Calculated properties

formula  symmetry  case  functional  remark  substitution energy E_sub [eV]
Te  P212121  substitutional Sb (site 2 of 4), 1 in 32  DFT (r2SCAN)  -  0.52
HfSnS2Te2  Cm  Se at the Te position (site 3 of 3), 1 in 12  DFT (r2SCAN)  -  -0.71
Mg3N2  Ia-3  Ge substituting for Mg, 1 in 24  hybrid DFT (HSE06)  -  3.40
K2TeBr6  P21/c  S substituting for Br (site 2 of 3), 1 in 24  DFT (PBEsol)  -  2.23
La3Ru2Zn9  C2/m  Y at the La position (17-fold site), 1 in 6  DFT (r2SCAN)  -  -0.16
Zr3GeO8  I-42m  La at the Zr position (8-fold site), 1 in 12  hybrid DFT (HSE06)  doubtful: the run may have ended in a false, metastable or unconverged electronic or spin state  4.16
CuSO3  C2/m  Se at the O position (2-fold site), 1 in 18  HSE06+D3(BJ)  doubtful: it includes the strain energy of another functional's geometry  2.56
NiAuSn6  C2/m  As at the Sn position (site 3 of 4), 1 in 24  OFR2  doubtful: it includes the strain energy of another functional's geometry  -0.09
WMo9Ge6  C2  vanadium at the Mo position (6-fold site), 1 in 18  MS0  doubtful: it includes the strain energy of another functional's geometry  -0.86
Pd9Au2Zn  P4/mmm  Co at the Pd position (site 1 of 4), 1 in 18  DFT (PBEsol)  -  0.52
BaAl2O4  P6322  Sc at the Al position, 1 in 12  DFT (PBEsol)  -  -0.19
Ba2GeTe2F2  P-4m2  As at the Te position, 1 in 8  DFT (r2SCAN)  -  1.26
SnSi7C2Ge6  Cm  B substituting for C (4-fold site), 1 in 6  MACE-MPA-0 (machine-learned potential)  -  -0.73
K2Mg3SiP4  C2  Sb at the Mg position (site 1 of 3), 1 in 9  DFT (PBEsol)  -  3.12
Gd2Ti2O7  Fd-3m  Ta at the Ti position, 1 in 8  MACE-MPA-0 (machine-learned potential)  -  0.27
In2Te3  Cm  As at the Te position (3-fold site), 1 in 21  DFT (r2SCAN)  doubtful: it includes the strain energy of another functional's geometry  0.77
B2 NiAl  Pm-3m  Pt at the Al position, 1 in 16  hybrid DFT (HSE06)  -  0.41
Ca2GeS4  Ama2  Sn substituting for Ge, 1 in 4  DFT (PBEsol)  -  0.27
HgZn3Te4  P1  Sb substituting for Te (site 4 of 4), 1 in 16  DFT-LDA  doubtful: it includes the strain energy of another functional's geometry  1.19
Zr6RuTe2  P31m  Se at the Te position, 1 in 6  SOGGA  doubtful: it includes the strain energy of another functional's geometry  -0.49
LaPd6Si4  P-6m2  Ge at the Si position (9-fold site), 1 in 12  BEEF-vdW  doubtful: it includes the strain energy of another functional's geometry  0.43
W3Mo2S7Se3  Cm  P at the S position (site 5 of 7), 1 in 14  OFR2  doubtful: it includes the strain energy of another functional's geometry  1.81
MgGeP2  I-42d  As substituting for Ge, 1 in 8  TM  doubtful: it includes the strain energy of another functional's geometry  1.49
TaS2  R-3m  Au substituting for Ta, 1 in 8  r2SCAN+rVV10  -  4.57
zinc-blende HgSe  F-43m  Be at the Hg position, 1 in 16  DFT (r2SCAN)  -  -0.97
1T''-NbTe2  -  Mg at the Nb position (site 2 of 2), 1 in 9  hybrid DFT (HSE06)  doubtful: it includes the strain energy of another functional's geometry  1.32
Sn3Ge2Si7  P3m1  Pb at the Sn position (site 3 of 3), 1 in 9  SevenNet-l3i5 (machine-learned potential)  -  0.86
CsZnAs  C2/m  P at the As position, 1 in 12  hybrid DFT (HSE06)  -  0.18
Ba2CdAsBi  Cmc21  C at the As position, 1 in 6  DFT-LDA  doubtful: it includes the strain energy of another functional's geometry  4.77
Nb4VC2N3  P3m1  Co at the vanadium position, 1 in 4  AM05  doubtful: it includes the strain energy of another functional's geometry  2.28
Ti2GaC MAX phase  P63/mmc  Sb at the Ga position, 1 in 8  DFT (PBEsol)  -  -0.51
Co  Fm-3m  Hf substituting for Co, 1 in 27  MS0  doubtful: it includes the strain energy of another functional's geometry  -0.39